Calculated properties

* Pb6Zn4Se2TeS7 (Pm): hybrid DFT (HSE06) computed band gap 1.36 eV
* tetragonal Pt3Cu5 (P4mm, No. 99): hybrid DFT (HSE06) computed band gap 0.00 eV
* tetragonal Sr2Pd3CuBi4 (P-4m2, No. 115), uniaxially strained by -1.6% along [100]: hybrid DFT (HSE06) computed band gap 0.00 eV
* GaAl7P2As6 (Pm), +2% biaxial strain in the (100) plane, other dimensions held: hybrid DFT (HSE06) computed band gap 2.05 eV